Computed values

Ruddlesden-Popper Sr2TiO4 (I4/mmm) | r²SCAN | density 5.010 g/cm³ | mean distance to the nearest neighbour 2.109 Å | lattice constant a 3.889 Å | lattice constant c 12.59 Å | mean distance from Ti to its 6 nearest neighbours 1.959 Å; vs experiment: density = 4.7 g/cm³, a = 3.88, c = 12.6 Å (K2NiF4 type, X-ray diffraction)